Zr2Zn3Al (space group No. 69) | r2SCAN | mean Bader effective charge Q_B of Zr: 1.31 e | mean Bader effective charge Q_B of Zn: -0.95 e | mean Bader effective charge Q_B of Al: 0.25 e
RbTl2SbO4 (space group Cm) | r2SCAN | mean Bader effective charge Q_B of Rb: 0.86 e | mean Bader effective charge Q_B of Tl: 0.71 e | mean Bader effective charge Q_B of Sb: 2.76 e | mean Bader effective charge Q_B of O: -1.26 e
SrRhIr2Ga4 (space group No. 166) | r2SCAN | mean Bader effective charge Q_B of Sr: 1.38 e | mean Bader effective charge Q_B of Rh: -0.52 e | mean Bader effective charge Q_B of Ir: -1.29 e | mean Bader effective charge Q_B of Ga: 0.43 e
Na3NpHf2N6 (space group No. 12) | r2SCAN | mean Bader effective charge Q_B of Na: 0.85 e | mean Bader effective charge Q_B of Np: 2.38 e | mean Bader effective charge Q_B of Hf: 2.39 e | mean Bader effective charge Q_B of N: -1.62 e
Sr3Ag4Ge2 (space group No. 12) | r2SCAN | mean Bader effective charge Q_B of Sr: 1.42 e | mean Bader effective charge Q_B of Ag: -0.62 e | mean Bader effective charge Q_B of Ge: -0.89 e
ZnFeSnO4 (space group No. 91) | r²SCAN+U | mean Bader effective charge Q_B of Zn: 1.35 e | mean Bader effective charge Q_B of Fe: 1.44 e | mean Bader effective charge Q_B of Sn: 2.53 e | mean Bader effective charge Q_B of O: -1.33 e
NaTl2AsF6 (space group No. 225) | r2SCAN | mean Bader effective charge Q_B of Na: 0.90 e | mean Bader effective charge Q_B of Tl: 0.88 e | mean Bader effective charge Q_B of As: 2.02 e | mean Bader effective charge Q_B of F: -0.78 e
La16Al13 (space group P-62m) | r2SCAN | mean Bader effective charge Q_B of La: 0.93 e | mean Bader effective charge Q_B of Al: -1.14 e